compound	space group	theory	remark	alloy formation enthalpy from the Im-3m parent compounds LiSr4B3N6 and LiBa4B3N6 [meV/atom]
LiBa2Sr2B3N6	Fmmm	r2SCAN	doubtful: the cell and its end members may not have kept one structure	-1.122